formula & symmetry & method & bare plasma frequency ω$_{pl}$ [eV] & root-mean-square Fermi velocity [×10⁵ m/s] & interconnect figure of merit ρλ [×10⁻¹⁶ Ω m²] & smallest intraband plasma frequency [eV] & max. plasma freq. [eV] & ρ$_{0λ}$ along the best axis [×10⁻¹⁶ Ω m²] \\
\hline
Sr$_{3}$Pd$_{4}$Si$_{2}$ & C2/m, no. 12 & DFT-r2SCAN & 3.80 & 5.14 & 20.6 & 1.27 & 5.63 & 10.6 \\
Ti2Ta2Ir & I4/mmm & DFT-r2SCAN & 5.26 & 4.43 & 8.27 & 2.53 & 6.19 & 6.04 \\